Calculated properties

formula; space group; case; method; remark; result; experiment
Y4Ag4Se3STe4; Pm, No. 6; strained +5.4% in shear between [001] and [010]; HSE06; -; calculated band gap 2.14 eV; -
C6H8N2O4; P2_1/c, No. 14; -; M06-SX; -; calculated smallest direct gap 5.120 eV; -
Rh3Au5; I-4m2, No. 119; -; HSE06; doubtful: it includes the strain energy of another functional's geometry; formation energy 0.19 eV per atom; -
Ta7Mo; I4/mmm, No. 139; -; PBEsol; -; calculated band gap 0.00 eV; -
Ba2NiAl; R3m; on the lattice of Ba2PtAl; PBEsol+DMFT; -; "largest lasting moment of a d shell in the paramagnet 0.070 μB; largest instantaneous moment of a d shell 0.930 μB; mass enhancement of the quasiparticles 1.087"; -
BaLi2GeS4; I-42m, No. 121; -; PBEsol; -; calculated smallest direct gap 2.008 eV; band gap = 3.66 eV (tetragonal)
Hf2Ni2AlAs; I-42d, No. 122; +2% [001] uniaxial strain, lateral dimensions fixed; HSE06; -; "calculated smallest direct gap 0.702 eV; energy relative to the unstrained cell 4.961 meV/atom; uniaxial stress, positive in tension 4.647 GPa"; -
Ag3Al5; Pmmm, No. 47; -; PET-MAD-S 1.6 (machine-learned potential); -; formation energy 0.01 eV per atom; -
potassium cyanide (KCN); Cc, No. 9; at a pressure of 1.5 GPa; r2SCAN; -; median energy of the optical transitions 10.89 eV; -
Ca2AsI; P3m1, No. 156; strained +1.12% in shear between [0001] and [1-100]; r2SCAN; -; "energy relative to the unstrained cell -0.004 meV/atom; shear stress -0.006 GPa"; -
SnSi4C5; P3m1; -; PET-MAD-S 1.6 (machine-learned potential); -; lowest optical phonon at the zone centre (negative if imaginary) 102.7 cm⁻¹; -
sigma-Ta2Al; -; biaxial ε∥ = +3.6%, (110) plane; HSE06; -; calculated band gap 0.00 eV; unstrained Ta2Al (P42/mnm): band gap = 0 eV (metallic, no gap)